DFT results

r2SCAN+rVV10 run on (Mg, Ta) co-doped monoclinic ZrO2 (P21/c) with 3.12% Mg and 6.25% Ta on the cation sites, fully relaxed, single Zr29Ta2MgO64 SQS finished: average QTAIM atomic charge of Ta = 3.04 e, average QTAIM atomic charge of Zr = 2.68 e, average QTAIM atomic charge of Mg = 1.78 e, average QTAIM atomic charge of O = -1.34 e
r2SCAN+rVV10 run on tantalum and nitrogen co-doped monoclinic ZrO2 (P21/c) with cation-site and anion-site dopant fractions of 12.5% and 6.25% respectively, fully relaxed, single Zr28Ta4O60N4 SQS finished: average QTAIM atomic charge of Ta = 2.93 e, average QTAIM atomic charge of Zr = 2.67 e, average QTAIM atomic charge of O = -1.33 e, average QTAIM atomic charge of N = -1.64 e